optB88-vdW//rev-vdW-DF2 predicts that MoBr4* → MoBr3* + Br* on H-precovered, Si-terminated tetragonal MoSi2(112) (7.3 H/nm²) (1.24 nm² cell) (remark: the same calculation in rev-vdW-DF2 missed its lab check on clean surfaces' barriers; the surface itself rearranges; the layer rearranges into a higher form than its reference, and a lower one may exist) has an activation barrier from the adsorbed reactant of 0.06 eV, an energy of the transition state relative to the gas-phase reactant of -1.68 eV and an energy of the transition state less that on the clean surface, both relative to the gas of 1.25 eV.

LAK with a full core hole on r2SCAN geometries predicts that an O atom (neighbours Zn at 1.91 Å (which has 3 O), Zn at 1.97 Å (4 O), In at 2.15 Å (5 O), Zn at 2.19 Å (5 O)) in amorphous In-Ga-Zn oxide (In:Ga:Zn = 2:1:1) (defect-free, quenched sample 7, 1 eV broadening, energy scale calibrated to ZnO's measured peak) (remark: not checked against measurements; a learned potential made the glass) has a peak cross-section of the O K-edge absorption (1st of 3 peaks) of 1.15 Mb, a peak cross-section of the O K-edge absorption (2nd of 3 peaks) of 0.68 Mb and a peak cross-section of the O K-edge absorption (3rd of 3 peaks) of 0.50 Mb.

HSE06 on r2SCAN geometries predicts that Tl-doped GaAs (F-43m, 6.9×10²⁰ cm⁻³, 3.12% of Ga sites substituted) (periodic array of neutral dopants, at the undoped r2SCAN lattice, no spin-orbit coupling) (remark: not checked against measurements) has an energy of the conduction valley at L relative to the band edge (undoped host) of 0.411 eV and a change on doping in the energy of the conduction valley at L relative to the band edge of 0.000 eV.

r2SCAN gives a neutral Si vacancy defect (Vac_Si) in ZrSi2 (space group Cmcm) (remark: not checked against measurements) a formation energy (against bulk Si) of 0.79 eV.

RPBE//r2SCAN+rVV10 predicts that the reaction Zn-O-H* + GaMe3 → Zn-O-GaMe2* + CH4 (next cycle's ligand exchange; following O-H* + ZnMe2 → O-ZnMe* + CH4 and then O-ZnMe* + H2O → O-Zn(OH)* + CH4; the grafted Zn is bonded to one O and one OH of the surface) on OH-terminated α-cristobalite SiO2(101) with 4.9 OH nm⁻² as single silanols (1.63 nm² cell) (remark: not checked against measurements) has an adsorption energy before reaction (negative if bound) of -0.19 eV, a reaction energy (from the separated reactants to the separated products) of -0.68 eV, a reaction energy (from the separated reactants to the adsorbed products, before desorption) of -0.63 eV and a desorption energy of the gaseous product of -0.05 eV.

DD-RSH-CAM predicts that Pb on Nb's site in B-Nb2O5 (space group C2/c) (remark: spin-orbit coupling matters here, and is left out; this method missed its lab check) has a transition level above valence band (-1/-3) of 3.79 eV and a transition level below conduction band (-1/-3) of 1.02 eV.

ωB97X-D3(BJ) gives the gas-phase abstraction Ru(η4-C4H6)(η6-C6H5Et) + O → Ru(cyclo[C(CH2CH2)CHCHCHCHCH])(CH2CHCHCH2) + OH (PhEt: ethylbenzene) a Hirshfeld charge on the Ru in the first product of 0.32 e, a O-H distance (new bond in the second product) of 0.98 Å, a O-H Mayer bond order (new bond in the second product) of 0.99 and a Hirshfeld charge on the O in the second product of -0.17 e.

DD-r2SCAN predicts that a W substitutional on Hf (W_Hf) in ferroelectric orthorhombic HfO2 (net spin 1 μB at charge +1 and 2 μB at charge 0) (remark: such values missed their lab check) has a vertical emission energy if radiative (electron capture at charge +1) of 2.18 eV, a vertical photoionization energy (electron release from charge 0) of 4.16 eV, a vertical emission energy if radiative (hole capture at charge 0) of 2.71 eV and a vertical photoionization energy (hole release from charge +1) of 4.69 eV.

HSE06 predicts that Pt on a lattice site (Pt_C) in diamond (C) (charge -2, spin 1, about C3v symmetry, nucleus: C with 4 C at 1.48 to 1.56 Å and 1 Pt at 2.52 Å, 2.52 Å from the atom with the most spin, mean of 3 alike) (remark: the ground state is unsure) has a principal ¹³C hyperfine value (smallest in size) of 6.48 MHz, a principal ¹³C hyperfine value (middle in size) of 6.84 MHz, a principal ¹³C hyperfine value (largest in size) of 8.41 MHz and a core-polarization part of the isotropic ¹³C hyperfine coupling of 0.02 MHz.

PBEsol ΔSCF on r2SCAN+rVV10 geometries gives a surface Cu atom (bonded to 8 Cu, and to Cl of the adsorbate; level with the adsorbate-free surface's top heavy atom; one of 8 alike) beside reacted Cl2 (split into 2 × Cl (on Cu)) on clean Cu(100) (coverage 0.99 per nm²) (remark: other products may be lower) a core-level Cu 2p3/2 binding energy (from the Fermi level, calibrated to one measured line) of 932.53 eV and a core-level Cu 2p3/2 binding-energy shift (relative to the substrate's own line) of -0.28 eV.

PBEsol on r2SCAN geometries predicts that an extra Y atom in amorphous Si3N4 (charge +3, Fermi level at mid-gap, mean over cells' lowest sites) (remark: not checked against measurements; a learned potential made the glass; the guest binds to a flaw of the glass in some cells; the glass settled further in some cells) has a solution energy (against bulk Y) of -0.43 eV.

PBEsol predicts that the band of the twist of NH2 bonded to Hf and Si (mixed with the rock of NH2 bonded to Hf and Si; the lower in wavenumber of 2 such; one mode per cell) at the reacting site after the step N-H* + N-Hf(NH2)3* → (N)2Hf(NH2)2* + NH3 (earlier: HfCl4 binds at N-H and loses Cl as HCl, then NH3 replaces the grafted group's Cl with NH2, releasing HCl (three times)) on β-Si3N4(0001) surface terminated with 6.0 NH2 and 6.0 NH per nm² (1.5 nm² cell) (remark: not checked against measurements; the product may have lower forms; rough, from few k-points) has an infrared intensity (per cell, summed over both in-plane directions) of 69 km/mol.

HSE06 on r2SCAN geometries predicts that a Ga atom (bonded to 4 O; 3.93 Å from the defect) at an O vacancy holding one H (charge +1; as H on metal; the missing O was bonded to 3 Ga; nearest metals Ga at 2.0 Å, Ga at 2.1 Å, Ga at 2.2 Å, In at 3.5 Å and In at 3.7 Å) in amorphous indium-gallium oxide (1:5 In:Ga) (remark: such values missed their lab check; a learned potential made the glass) has a quadrupole coupling C_Q of ⁷¹Ga of 15.4 MHz.

r2SCAN+rVV10 gives the etch step ClF3(g) → ClF2 (on 1 Al and 1 O) + F (on 1 Al) (ClF3 breaking its Cl-F bond) on unterminated a-Al2O3 slab (1.11 nm² cell) (remark: one patch of a glass that a learned potential made) a zero-point correction to the adsorption energy before reaction of 0.04 eV.

LDA predicts that Sc-doped antipolar orthorhombic Pbca HfO2 with 6.25% Sc on the cation sites and 1.56% charge-compensating O vacancies on the O sites (clamped to the polar phase's (111) plane at -3% biaxial strain, in its own lowest orientation, one quasi-random Hf30Sc2O63 cell) (remark: not checked against measurements) has an energy relative to the polar Pca21 film of -28.0 meV per formula unit.

PBEsol on r2SCAN geometries predicts that an extra Mg atom in amorphous HfO2 (charge +2, mean over cells) (remark: not checked against measurements; a learned potential made the glass; a lower path may be missing) has a barrier to migrate 10 Å from its lowest site of 2.61 eV.

RPBE//r2SCAN+rVV10 gives the removal of one surface atom as InCl3(g) on surface obtained by adsorbing 6.8 HCl per nm² on the bare (111) face of bixbyite-structured In2O3 (1.78 nm² cell) (remark: not checked against measurements; a rebuilt layer, which a real surface needn't reach; an upper bound) a removal energy (at the easiest site found, with any ligands taken from the surface) of 0.79 eV.

r2SCAN on r2SCAN+rVV10 geometries predicts that 2H-MoTe2 (P63/mmc) substitutionally doped with antimony to 5.4×10²⁰ cm⁻³ (2.08% of the tellurium sites) (bulk layered crystal, periodic array of neutral dopants, at the undoped r2SCAN+rVV10 lattice, no spin-orbit coupling) (remark: not checked against measurements) has an energy of the conduction valley at K relative to the band edge (undoped host) of 0.139 eV, a change on doping in the energy of the conduction valley at K relative to the band edge of -0.001 eV, a depth of the valence valley at K below the valence band edge (undoped host) of 0.071 eV and a change on doping in the depth of the valence valley at K below the valence band edge of 0.008 eV.

LAK on r2SCAN geometries gives a Zn atom (bonded to 5 O; 3.83 Å from the defect) at interstitial H (charge -1; as H on metal; nearest metals Ga at 1.6 Å, Zn at 1.8 Å, Ga at 2.8 Å, Ga at 2.9 Å and In at 3.1 Å) in In-Ga-Zn oxide (amorphous, 1:4:1 metal atomic ratio) (remark: such values missed their lab check; a learned potential made the glass; usually not the lowest form at this charge; includes a lasting rearrangement of the glass) a quadrupole coupling C_Q of ⁶⁷Zn of 19.0 MHz.

RPBE predicts that a single Co adatom at a densely packed step edge of Rh(100) (remark: the same calculation in r2SCAN+rVV10 missed its lab check on metal adatoms) has an adsorption energy at the step's foot, from the free atom (negative if bound) of -4.106 eV.

r2SCAN+rVV10//rev-vdW-DF2 gives the reaction AlH2(Cp)* → AlH(Cp)* + H* on Al-terminated D023-ZrAl3(110) (remark: this method puts whole depositions too far uphill) a reaction energy (each species adsorbed separately) of 0.24 eV.

ωB97X-D3(BJ) predicts that the gas-phase protonolysis TS for WO(OH)3Cl + H2O → WO(OH)4 + HCl (singlet path) has a magnitude of the imaginary frequency of 285 cm-1 and a total Hirshfeld charge on the first reactant's atoms of 0.01 e.

r2SCAN gives an O atom (bonded to 1 In and 3 Zn; 3.69 Å from the defect) at an O vacancy holding two H (charge 0; as two H on metals; the missing O was bonded to 1 Ga and 3 Zn; nearest metals Ga at 1.6 Å, Zn at 2.1 Å, Zn at 2.2 Å, Zn at 2.7 Å and Zn at 3.4 Å) in In-Ga-Zn oxide (amorphous, 1:3:6 metal atomic ratio) (remark: such values missed their lab check; a learned potential made the glass) a quadrupole coupling C_Q of ¹⁷O of -2.85 MHz and a field-gradient asymmetry η of 0.09.

r2SCAN gives an O atom (bonded to 4 Zn at 1.88 to 2.09 Å) in amorphous indium-zinc oxide (1:5 In:Zn) (defect-free, quenched sample 4) (remark: such values missed their lab check; a learned potential made the glass) a quadrupole coupling C_Q of ¹⁷O of 3.12 MHz and a field-gradient asymmetry η of 0.71.